We ran DFT (PBEsol) on Hf4PtCu [P4/mmm] and found that its calculated energy band gap is 0.00 eV.